DFT results

According to PBE+U, triclinic Mg7FeGe4O16 (space group P-1, triclinic) has a ΔEf of -2.62 eV atom⁻¹.